Calculated properties

tetragonal IrRu4Zr5 [P4/mmm]; DFT-r2SCAN; ρ × λ (worst axis): 21.3 ×10⁻¹⁶ Ω m²
BiMg2O2(AsO4) [Cmcm]; DFT-r2SCAN; E_above_hull: 12 meV/atom; cohesive energy: 4.64 eV per atom; ρ: 5.44 g/cc; DFT+SOC formation energy: -2.036 eV per atom
triclinic Pr3CBr5 [P-1]; r²SCAN+rVV10; stiffness coefficient c24: 2.5 GPa; stiffness coefficient c25: -1.6 GPa; stiffness coefficient c26: -9.2 GPa; stiffness coefficient c34: -10.6 GPa; stiffness coefficient c35: -7.0 GPa; stiffness coefficient c36: 3.0 GPa
CsCuScCl5 [C2/c]; r²SCAN with spin–orbit coupling; SOC-induced valence-band spin splitting: 0.00 meV; coefficient α of the SOC-induced valence-band spin splitting: 0.00 eV Å; spin splitting of the conduction band: 0.00 meV; CB spin-splitting coefficient α: 0.00 eV Å
hexagonal Fe6ErGe6 [P6/mmm]; DFT-r2SCAN; E_form: -0.22 eV per atom
monoclinic CrTlGeSe3 [P2_1/m]; r²SCAN+rVV10; E_form: -0.56 eV per atom
trigonal Zn2RbCs3F9 [P-3m1]; DFT-HSE06; largest unsigned sphere-projected magnetic moment among zinc sites: 0.12 μ_B; largest unsigned sphere-projected magnetic moment among fluorine sites: 0.10 μ_B
tetragonal Al6CoSr [P4/mmm]; DFT-r2SCAN; density of states at the Fermi energy: 0.40 per eV per atom